Simulation summary

RPBE predicts that tetragonal Sr2TaO4(001) surface in I4/mmm has an adsorption energy of H by RPBE of -0.49 eV.
RPBE gives tetragonal MoGeSb(001) surface in P4/nmm an adsorption energy of H by RPBE of -0.04 eV, an adsorption energy of CH3 by RPBE of 1.03 eV and an adsorption energy of H less that of CH3 by RPBE of -1.07 eV.